crystal  symmetry  theory  result  lab value
PaAs  Fm-3m  DFT-r2SCAN  crystallographic density Dx 10.52 g/cc; energy relative to competing phases -166 meV per atom; cohesive energy 5.83 eV atom⁻¹; DOS at EF 0.82 per eV per atom  -
LiVO3  R3c  DFT-r2SCAN  crystallographic density Dx 3.73 g/cc; energy relative to competing phases 26 meV per atom; cohesive energy 5.46 eV atom⁻¹  LiVO3 (monoclinic, C2/c): density = 3.0005 g/cm³